DFT results

According to DFT (LDA), Ge5SSeTe3 (Cm, No. 8) has a directional harmonic mean hole mass ⟨1/mh*⟩⁻¹ of 0.252 m_e.

At the PBE+D3(BJ) level, BaSr3F4Cl4 (I4mm, No. 107) shows a directional harmonic mean hole mass ⟨1/mh*⟩⁻¹ of 2.099 m_e.

According to DFT-PBE, a freestanding sheet of HfZr2Se6 (R-3, No. 148) (4 layers) has a directional harmonic mean hole mass ⟨1/mh*⟩⁻¹ of 0.184 m_e.

At the DFT-PBE level, HfZrTiSiO8 (I-4m2, No. 119) shows a directional harmonic mean hole mass ⟨1/mh*⟩⁻¹ of 4.502 m_e, a polycrystalline shear modulus in the Voigt-Reuss-Hill approximation of 73.87 GPa, a Young's modulus (Voigt–Reuss–Hill average) of 197.4 GPa, an elastic tensor component C11 of 349.8 GPa, an elastic tensor component C12 of 86.63 GPa and an elastic tensor component C13 of 136.0 GPa.

At the DFT (LDA) level, InGa4P3As2 (Cm, No. 8) shows a directional harmonic mean hole mass ⟨1/mh*⟩⁻¹ of 0.115 m_e.

According to DFT-r2SCAN, Sr2SeS (P4/mmm, No. 123) has a directional harmonic mean hole mass ⟨1/mh*⟩⁻¹ of 0.502 m_e and an energy relative to the composition-weighted average of SrSe and SrS in their Fm-3m forms of 14.09 meV atom⁻¹.

According to DFT-r2SCAN, SnSi3SSe7 (P1, No. 1) has a directional harmonic mean hole mass ⟨1/mh*⟩⁻¹ of 1.203 m_e and an energy relative to the composition-weighted average of Sn4SSe7 and Si4SSe7 in their C2 forms of 0.204 meV atom⁻¹.

According to rev-vdW-DF2, a freestanding sheet of 2H-tungsten disulphide (P63/mmc, No. 194) (2 layers) has a directional harmonic mean hole mass ⟨1/mh*⟩⁻¹ of 1.016 m_e.

According to r²SCAN+D3(BJ), Th2SeS5 (Pm, No. 6) has a directional harmonic mean hole mass ⟨1/mh*⟩⁻¹ of 1.198 m_e.

At the rev-vdW-DF2 level, a sheet of SnGeSe2 (P21/m) (1 layer) shows a directional harmonic mean hole mass ⟨1/mh*⟩⁻¹ of 0.243 m_e.

According to DFT-PBEsol, BaPbZr2O6 (P4/mmm, No. 123) (remark: doubtful) has a directional harmonic mean hole mass ⟨1/mh*⟩⁻¹ of 1.601 m_e.

At the GLLB-SC level, a freestanding sheet of δ-gallium(II) selenide (3 layers) shows a directional harmonic mean hole mass ⟨1/mh*⟩⁻¹ of 3.693 m_e.

At the PBE+D3(BJ) level, a sheet of HfSSe (Cm) (2 layers) shows a directional harmonic mean hole mass ⟨1/mh*⟩⁻¹ of 0.198 m_e.

According to DFT-PBE, Sc4InN5 (Immm) has a directional harmonic mean hole mass ⟨1/mh*⟩⁻¹ of 0.458 m_e, a polycrystalline shear modulus in the Voigt-Reuss-Hill approximation of 131.7 GPa and a Young's modulus (Voigt–Reuss–Hill average) of 321.0 GPa.

At the DFT-PBE level, Ag6AsPS8 (Pm, No. 6) shows a directional harmonic mean hole mass ⟨1/mh*⟩⁻¹ of 0.855 m_e.

According to DFT-PBE, HgZn2SeTe2 (Imm2, No. 44) has a directional harmonic mean hole mass ⟨1/mh*⟩⁻¹ of 0.090 m_e.

At the PBE+D3(BJ) level, Al4In2Ga2Te3Se5 (Pm, No. 6) shows a directional harmonic mean hole mass ⟨1/mh*⟩⁻¹ of 0.271 m_e and an energy relative to the composition-weighted average of In6Ga2Te3Se5 and Al6Ga2Te3Se5 in their Pm forms of -8.188 meV atom⁻¹.

According to PBE+D3(BJ), a freestanding sheet of alpha-zirconium nitride bromide (1 layer) has a directional harmonic mean hole mass ⟨1/mh*⟩⁻¹ of 0.498 m_e.

According to PBE+D3(BJ), Ga2TeSe (P63mc, No. 186) has a directional harmonic mean hole mass ⟨1/mh*⟩⁻¹ of 0.149 m_e, a polycrystalline shear modulus in the Voigt-Reuss-Hill approximation of 17.58 GPa, a Young's modulus (Voigt–Reuss–Hill average) of 43.88 GPa, an elastic tensor component C11 of 79.10 GPa and an elastic tensor component C12 of 20.13 GPa.

According to rev-vdW-DF2, Mo3Se5Te (Cm, No. 8) has a directional harmonic mean hole mass ⟨1/mh*⟩⁻¹ of 0.981 m_e.

At the DFT-r2SCAN level, Na6AuAgO4 (Cmmm, No. 65) shows a directional harmonic mean hole mass ⟨1/mh*⟩⁻¹ of 4.438 m_e.

According to GLLB-SC, BiSbSeTe2 (R3m, No. 160) (remark: doubtful: the gap is so narrow that the bands may be inverted) has a directional harmonic mean hole mass ⟨1/mh*⟩⁻¹ of 0.098 m_e.

At the PBE+D3(BJ) level, SiGe5N8 (R-3m, No. 166) shows a directional harmonic mean hole mass ⟨1/mh*⟩⁻¹ of 0.763 m_e.

At the PBEsol+D3(BJ) level, KCuS2 (Cmcm, No. 63) (remark: doubtful) shows a directional harmonic mean hole mass ⟨1/mh*⟩⁻¹ of 1.578 m_e.